V5Ge (Cmmm) | r²SCAN | mass density 6.80 g cm⁻³ | decomposition energy ΔEd (compound minus competing phases) 49 meV per atom | cohesive energy 4.76 eV atom⁻¹ | N(EF) 0.73 per eV per atom
Nb4SiC3 (P6_3/mmc) | r²SCAN | mass density 7.18 g cm⁻³ | decomposition energy ΔEd (compound minus competing phases) 57 meV per atom | cohesive energy 7.26 eV atom⁻¹ | N(EF) 0.44 per eV per atom